First-principles data

- low-density a-InGaZnO4 model with ρ = 5.53 g·cm⁻³, O atom (bonded to 1 In, 1 Ga and 1 Zn; 3.06 Å from the defect) at an O vacancy (charge +2; the missing O was bonded to 2 In and 1 Zn; nearest metals Zn at 2.8 Å, In at 2.9 Å, Zn at 3.2 Å, In at 3.3 Å and Ga at 3.6 Å): DFT (r2SCAN) (remark: not checked against measurements; a learned potential made the glass; without the cell's charged background, about 0.2 eV higher per unit of positive charge; with the core hole its sign may differ) initial-state contribution to the O 1s binding energy shift from the average over O atoms in the defect-free film 0.13 eV, O 1s BE shift (initial state only, same atom, defective minus pristine) 0.09 eV
- amorphous In-Ga-Zn oxide (In:Ga:Zn = 3:1:1), O atom (bonded to 2 In and 1 Zn; 2.55 Å from the defect) at interstitial H (charge -1; as H on metal; nearest metals Zn at 1.7 Å, In at 1.9 Å, Zn at 2.3 Å, In at 2.7 Å and In at 3.3 Å): DFT (r2SCAN) (remark: not checked against measurements; a learned potential made the glass; usually not the lowest form at this charge; includes a lasting rearrangement of the glass; without the cell's charged background, about 0.2 eV higher per unit of positive charge; with the core hole its sign may differ) initial-state contribution to the O 1s binding energy shift from the average over O atoms in the defect-free film -0.37 eV, O 1s BE shift (initial state only, same atom, defective minus pristine) -0.19 eV
- amorphous phase of In-Ga-Zn-O with 5:1:3 cation stoichiometry, O atom (neighbours Zn at 1.98 Å (which has 4 O), In at 2.15 Å (6 O), In at 2.20 Å (6 O); 2.67 Å from the defect) at interstitial H (charge -1; as H on metal; nearest metals Zn at 1.7 Å, In at 1.8 Å, Zn at 2.6 Å, Zn at 3.1 Å and Ga at 3.2 Å): DFT (r2SCAN) (remark: not checked against measurements; a learned potential made the glass; usually not the lowest form at this charge; without the cell's charged background, about 0.2 eV higher per unit of positive charge; with the core hole its sign may differ) initial-state contribution to the O 1s binding energy shift from the average over O atoms in the defect-free film -0.46 eV, O 1s BE shift (initial state only, same atom, defective minus pristine) -0.79 eV
- amorphous phase of In-Ga-Zn-O with 1:1:4 cation stoichiometry, O atom (bonded to 2 In and 2 Zn; 3.27 Å from the defect) at an O vacancy (charge +2; the missing O was bonded to 2 In and 2 Zn; nearest metals Zn at 2.4 Å, In at 2.4 Å, In at 2.4 Å, Zn at 2.9 Å and Zn at 3.4 Å): DFT (r2SCAN) (remark: not checked against measurements; a learned potential made the glass; without the cell's charged background, about 0.2 eV higher per unit of positive charge; with the core hole its sign may differ) initial-state contribution to the O 1s binding energy shift from the average over O atoms in the defect-free film 0.33 eV, O 1s BE shift (initial state only, same atom, defective minus pristine) 0.19 eV
- amorphous In-Ga-Zn oxide (In:Ga:Zn = 1:3:6), O atom (bonded to 1 Ga and 2 Zn; to 1 Ga and 3 Zn without the defect; 3.01 Å from the defect) at interstitial H (charge -1; as a hydroxyl; nearest metals Zn at 2.5 Å, Zn at 2.6 Å, In at 2.7 Å, Ga at 3.0 Å and Zn at 3.0 Å): DFT (r2SCAN) (remark: not checked against measurements; a learned potential made the glass; it may ionize in a larger cell; metals trap two of the electrons, and in HSE06 such forms are almost never as stable as charge +1; includes a lasting rearrangement of the glass; without the cell's charged background, about 0.2 eV higher per unit of positive charge; with the core hole its sign may differ) initial-state contribution to the O 1s binding energy shift from the average over O atoms in the defect-free film -0.56 eV, O 1s BE shift (initial state only, same atom, defective minus pristine) -0.70 eV
- amorphous In-Ga-Zn oxide (In:Ga:Zn = 1:3:2), O atom (bonded to 2 In and 1 Ga; 3.38 Å from the defect) at interstitial H (charge -1; as a hydroxyl; nearest metals Ga at 2.4 Å, In at 2.7 Å, In at 2.8 Å, Ga at 3.1 Å and Zn at 3.4 Å): DFT (r2SCAN) (remark: not checked against measurements; a learned potential made the glass; metals trap two of the electrons, and in HSE06 such forms are almost never as stable as charge +1; without the cell's charged background, about 0.2 eV higher per unit of positive charge; with the core hole its sign may differ) initial-state contribution to the O 1s binding energy shift from the average over O atoms in the defect-free film -0.43 eV, O 1s BE shift (initial state only, same atom, defective minus pristine) 0.14 eV
- amorphous phase of In-Ga-Zn-O with 3:2:1 cation stoichiometry, O atom (bonded to 2 In and 1 Ga; to 3 In and 1 Ga without the defect; 2.27 Å from the defect) at an O vacancy (charge +2; the missing O was bonded to 2 In and 2 Ga; nearest metals In at 2.2 Å, Ga at 2.2 Å, Ga at 2.3 Å, In at 2.4 Å and In at 3.0 Å): DFT (r2SCAN) (remark: not checked against measurements; a learned potential made the glass; includes a lasting rearrangement of the glass; without the cell's charged background, about 0.2 eV higher per unit of positive charge; with the core hole its sign may differ) initial-state contribution to the O 1s binding energy shift from the average over O atoms in the defect-free film -0.05 eV, O 1s BE shift (initial state only, same atom, defective minus pristine) -0.72 eV
- a-InGaO (In:Ga = 3:1), O atom (bonded to 3 In; 2.72 Å from the defect) at an O vacancy holding one H (charge -1; as H on metal; the missing O was bonded to 3 In and 1 Ga; nearest metals In at 2.1 Å, Ga at 2.2 Å, In at 2.5 Å, In at 2.7 Å and In at 3.7 Å): DFT (r2SCAN) (remark: not checked against measurements; a learned potential made the glass; it may ionize in a larger cell; metals trap two of the electrons, and in HSE06 such forms are almost never as stable as charge +1; without the cell's charged background, about 0.2 eV higher per unit of positive charge; with the core hole its sign may differ) initial-state contribution to the O 1s binding energy shift from the average over O atoms in the defect-free film 0.23 eV, O 1s BE shift (initial state only, same atom, defective minus pristine) -0.08 eV
- amorphous In-Ga-Zn oxide (In:Ga:Zn = 2:2:1), O atom (bonded to 3 In and 1 Ga; 3.71 Å from the defect) at interstitial H (charge +1; as a hydroxyl; nearest metals Zn at 2.4 Å, Zn at 2.4 Å, In at 2.7 Å, In at 3.4 Å and Ga at 3.5 Å): DFT (r2SCAN) (remark: not checked against measurements; a learned potential made the glass; without the cell's charged background, about 0.2 eV higher per unit of positive charge; with the core hole its sign may differ) initial-state contribution to the O 1s binding energy shift from the average over O atoms in the defect-free film 0.25 eV, O 1s BE shift (initial state only, same atom, defective minus pristine) 0.01 eV
- amorphous phase of In-Ga-Zn-O with 3:1:2 cation stoichiometry, O atom (bonded to 2 In and 1 Zn; 3.08 Å from the defect) at interstitial H (charge -1; as H on metal; nearest metals In at 1.7 Å, Ga at 1.9 Å, Zn at 2.9 Å, Ga at 3.0 Å and Ga at 3.2 Å): DFT (r2SCAN) (remark: not checked against measurements; a learned potential made the glass; usually not the lowest form at this charge; without the cell's charged background, about 0.2 eV higher per unit of positive charge; with the core hole its sign may differ) initial-state contribution to the O 1s binding energy shift from the average over O atoms in the defect-free film -0.74 eV, O 1s BE shift (initial state only, same atom, defective minus pristine) -0.19 eV
- a-InGaO (In:Ga = 1:1), O atom (bonded to 3 In and 1 Ga; 3.80 Å from the defect) at interstitial H (charge +1; as a hydroxyl; nearest metals Ga at 2.4 Å, Ga at 2.5 Å, In at 2.5 Å, In at 2.6 Å and Ga at 3.1 Å): DFT (r2SCAN) (remark: not checked against measurements; a learned potential made the glass; without the cell's charged background, about 0.2 eV higher per unit of positive charge; with the core hole its sign may differ) initial-state contribution to the O 1s binding energy shift from the average over O atoms in the defect-free film 0.36 eV, O 1s BE shift (initial state only, same atom, defective minus pristine) 0.31 eV
- amorphous Ga-Zn oxide (Ga:Zn = 1:2), O atom (bonded to 1 Ga and 3 Zn; 2.87 Å from the defect) at an O vacancy holding two H (charge +2; as one H on metal and a hydroxyl; the missing O was bonded to 1 Ga and 3 Zn; nearest metals Ga at 1.9 Å, Zn at 1.9 Å, Zn at 2.1 Å, Zn at 2.8 Å and Zn at 3.3 Å): DFT (r2SCAN) (remark: not checked against measurements; a learned potential made the glass; without the cell's charged background, about 0.2 eV higher per unit of positive charge; with the core hole its sign may differ) initial-state contribution to the O 1s binding energy shift from the average over O atoms in the defect-free film -0.25 eV, O 1s BE shift (initial state only, same atom, defective minus pristine) -0.18 eV
- a-InGaO (In:Ga = 1:2), O atom (bonded to 2 In and 2 Ga; 3.18 Å from the defect) at an O vacancy holding one H (charge +1; as H on metal; the missing O was bonded to 1 In and 3 Ga; nearest metals Ga at 2.1 Å, Ga at 2.1 Å, In at 2.2 Å, Ga at 2.4 Å and Ga at 3.2 Å): DFT (r2SCAN) (remark: not checked against measurements; a learned potential made the glass; without the cell's charged background, about 0.2 eV higher per unit of positive charge; with the core hole its sign may differ) initial-state contribution to the O 1s binding energy shift from the average over O atoms in the defect-free film 0.60 eV, O 1s BE shift (initial state only, same atom, defective minus pristine) 0.01 eV
- a-GaZnO (Ga:Zn = 5:1), O atom (bonded to 3 Ga and 1 Zn; 2.14 Å from the defect) at an O vacancy holding one H (charge -1; as H on metal; the missing O was bonded to 3 Ga; nearest metals Ga at 1.5 Å, Ga at 1.7 Å, Ga at 1.9 Å, Ga at 3.3 Å and Ga at 3.5 Å): DFT (r2SCAN) (remark: not checked against measurements; a learned potential made the glass; metals trap two of the electrons, and in HSE06 such forms are almost never as stable as charge +1; without the cell's charged background, about 0.2 eV higher per unit of positive charge; with the core hole its sign may differ) initial-state contribution to the O 1s binding energy shift from the average over O atoms in the defect-free film -0.32 eV, O 1s BE shift (initial state only, same atom, defective minus pristine) -0.22 eV
- amorphous In-Ga-Zn oxide (In:Ga:Zn = 2:1:1), O atom (bonded to 3 In and 1 Zn; to 2 In and 1 Zn without the defect; 3.70 Å from the defect) at an O vacancy (charge +2; the missing O was bonded to 1 In, 1 Ga and 1 Zn; nearest metals Ga at 2.1 Å, Zn at 2.1 Å, In at 2.3 Å, In at 3.7 Å and In at 3.8 Å): DFT (r2SCAN) (remark: not checked against measurements; a learned potential made the glass; without the cell's charged background, about 0.2 eV higher per unit of positive charge; with the core hole its sign may differ) initial-state contribution to the O 1s binding energy shift from the average over O atoms in the defect-free film 0.24 eV, O 1s BE shift (initial state only, same atom, defective minus pristine) 0.46 eV
- amorphous phase of In-Ga-Zn-O with 1:2:1 cation stoichiometry, O atom (bonded to 3 Ga; 3.84 Å from the defect) at interstitial H (charge -1; as a hydroxyl; nearest metals Ga at 2.3 Å, In at 2.4 Å, Ga at 2.6 Å, Zn at 2.6 Å and In at 2.6 Å): DFT (r2SCAN) (remark: not checked against measurements; a learned potential made the glass; metals trap two of the electrons, and in HSE06 such forms are almost never as stable as charge +1; includes a lasting rearrangement of the glass; without the cell's charged background, about 0.2 eV higher per unit of positive charge; with the core hole its sign may differ) initial-state contribution to the O 1s binding energy shift from the average over O atoms in the defect-free film 0.41 eV, O 1s BE shift (initial state only, same atom, defective minus pristine) -0.25 eV